[r2SCAN+rVV10] CuPt-ordered In₂AsP, evaluated at temperature T = 300 K: median heat-carrier MFP = 640 nm, median phonon group velocity (heat-carrying modes) = 2.3 km/s, median heat-carrier lifetime = 300 ps
[DFT-r2SCAN] Ba₂MgBi₂ [Cmc2₁] (remark: signs depend on the cell's orientation): d33 (SHG) = -16.0 pm/V, d32 (SHG) = -8.84 pm/V, d31 (SHG) = -8.81 pm/V
[r2SCAN+SOC] PZT 50/50 [I4mm], valence-band holes: 900 K Seebeck coefficient when doped to 1e+18 carriers per cubic centimeter = 645 μV K⁻¹, 900 K Seebeck coefficient when doped to 1e+19 carriers per cubic centimeter = 447 μV K⁻¹, 900 K Seebeck coefficient when doped to 1e+20 carriers per cubic centimeter = 255 μV K⁻¹, 900 K Seebeck coefficient when doped to 1e+21 carriers per cubic centimeter = 105 μV K⁻¹
[r2SCAN+SOC] sodium hydrogen difluoride [R3̄m], valence-band holes (remark: The holes are so heavy that they may hop rather than move in bands, which the calculation assumes): 600 K Seebeck coefficient when doped to 1e+18 carriers per cubic centimeter = 922 μV K⁻¹, 600 K Seebeck coefficient when doped to 1e+19 carriers per cubic centimeter = 724 μV K⁻¹, 600 K Seebeck coefficient when doped to 1e+20 carriers per cubic centimeter = 525 μV K⁻¹, 600 K Seebeck coefficient when doped to 1e+21 carriers per cubic centimeter = 328 μV K⁻¹
[r2SCAN+rVV10] Ba₂MgSb₂ [Ibam], evaluated at temperature T = 300 K: phonon frequency below which 50% of the heat is carried for a grain size of 100 nm = 44 1/cm, phonon frequency below which 90% of the heat is carried for a grain size of 100 nm = 93 1/cm
[DFT-r2SCAN] BaSr₂TiO₅ [Immm]: Ba-projected ⟨ωph⟩ = 88 1/cm, Sr-projected ⟨ωph⟩ = 157 1/cm, Ti-projected ⟨ωph⟩ = 302 1/cm, O-projected ⟨ωph⟩ = 357 1/cm
[r2SCAN+rVV10] V2Te9 [C2/c]: theoretical electronic band gap = 0.45 eV
[r2SCAN+SOC] Ba2Si3O8 [P21/c], holes (remark: The holes are so heavy that they may hop rather than move in bands, which the calculation assumes): 900 K Seebeck coefficient when doped to 1e+18 carriers per cubic centimeter = 832 μV K⁻¹, 900 K Seebeck coefficient when doped to 1e+19 carriers per cubic centimeter = 633 μV K⁻¹, 900 K Seebeck coefficient when doped to 1e+20 carriers per cubic centimeter = 435 μV K⁻¹, 900 K Seebeck coefficient when doped to 1e+21 carriers per cubic centimeter = 238 μV K⁻¹
[DFT-r2SCAN] Pr₄Si₃S₁₂ [R3c], evaluated at temperature T = 600 K: κ_lat = 0.42 W/m·K, κ_lat without phonon-isotope scattering = 0.42 W/m·K, lattice thermal conductivity of a polycrystal with 100 nm grains = 0.42 W/m·K, lattice thermal diffusivity = 0.24 mm²/s, volumetric specific heat at constant volume = 1.76 MJ/(m³ K), heat-capacity-weighted anharmonic linewidth-to-frequency ratio in percent = 7.1
[r2SCAN+SOC] RuAsP [Pmn21], electrons (remark: The undoped crystal's own electrons and holes change the coefficient by 10 μV/K or more up to 10¹⁸ per cm³ at 600 K and up to 10¹⁹ at 900 K, and the second set's often at heavier doping and lower temperature too. Those values, of which some even have their sign reversed, hang on the gap, and on giving electrons and holes the same relaxation time. r2SCAN usually makes a gap too narrow. HSE06 gives these bands a gap of 0.98 eV): 300 K Seebeck coefficient when doped to 1e+18 carriers per cubic centimeter = -531 μV K⁻¹, 300 K Seebeck coefficient when doped to 1e+19 carriers per cubic centimeter = -335 μV K⁻¹, 300 K Seebeck coefficient when doped to 1e+20 carriers per cubic centimeter = -156 μV K⁻¹, 300 K Seebeck coefficient when doped to 1e+21 carriers per cubic centimeter = -43 μV K⁻¹
[DFT-r2SCAN] silver hexafluoroarsenate [P3̄1c]: frequency of the highest polar LO mode = 729 1/cm
[DFT-r2SCAN] rock-salt yttrium phosphide [Fm3̄m]: scattering efficiency per unit path length and solid angle of the strongest Raman peak = 0 ×10⁻⁹ per cm per sr, sum of the scattering efficiencies of all Raman lines = 0 ×10⁻⁹ per cm per sr
[r2SCAN+SOC] tugtupite (Na₄BeAlSi₄O₁₂Cl), electrons as charge carriers: 600 K Seebeck coefficient when doped to 1e+18 carriers per cubic centimeter = -497 μV K⁻¹, 600 K Seebeck coefficient when doped to 1e+19 carriers per cubic centimeter = -301 μV K⁻¹, 600 K Seebeck coefficient when doped to 1e+20 carriers per cubic centimeter = -126 μV K⁻¹
[DFT-r2SCAN] YAB (YAl3(BO3)4) [R32]: specific isochoric heat capacity cv at T = 298 K = 0.715 J g⁻¹ K⁻¹
[DFT-r2SCAN] DyAlO3 [Pnma], at 600 K: intragrain lattice thermal conductivity along a for a grain size of 100 nm = 3.7 W/m·K, b-axis lattice thermal conductivity of a single 100 nm grain = 4.4 W/m·K, single-grain lattice thermal conductivity κl (c axis, 100 nm grain) = 4.1 W/m·K
[DFT-r2SCAN] BaTaSbO₆ [P3̄1c], evaluated at temperature T = 300 K: v_median of heat carriers along the axis of largest κ = 2.1 km/s, median lifetime of heat-carrying phonons along the direction of highest thermal conductivity = 9.4 ps